a-SiO2 (4.1 OH/nm²), band of the antisymmetric Si-O stretch of O bonded to two Si (one mode per cell) at the reacting site after the step O-H* + Si2Cl6 → O-Si(SiCl3)Cl2* + HCl (SiCl3 = trichlorosilyl), supercell cross-section 1.5 nm² | r2SCAN+rVV10 (remark: not checked against measurements; one small patch, and a learned potential made the glass; the product may have lower forms) | infrared band strength per cell for out-of-plane polarisation 330 km/mol
otherwise hydrogen-terminated Si(110) surface, band of the umbrella of CH3 bonded to Si (one mode per cell) at the reacting site before the step SiH2CH3* → SiH* + CH4(g) (at two bonded surface atoms (Si-SiH2CH3 and Si-H)), supercell cross-section 1.3 nm² | rev-vdW-DF2 (remark: not checked against measurements) | infrared band strength per cell for out-of-plane polarisation 2.6 km/mol
β-Si3N4(0001) functionalized with NH2 at 6.0/nm² and NH at 6.0/nm², band of the antisymmetric N-H stretch of hydrogen-bonded NH2 bonded to Si (one mode per cell) at the reacting site after the step N-H* + Hf(MeCp)2Me(OMe) → N-Hf(MeCp)2(OMe)* + CH4, supercell cross-section 1.5 nm² | DFT (PBEsol) (remark: not checked against measurements; the product may have lower forms; rough, from few k-points) | in-plane infrared intensity Ix + Iy per cell 18 km/mol
hydroxylated monoclinic HfO2(-111), with 2.3 terminal OH and 2.3 bridging OH per nm², band of the torsion of OH bonded to Hf (mixed with the Hf-O stretch of OH bonded to Hf; one mode per cell) at the reacting site before the step OH* + EtSH → SEt* + H2O, 1.3 nm² cell | DFT (PBEsol) (remark: not checked against measurements) | infrared band strength per cell for out-of-plane polarisation 41 km/mol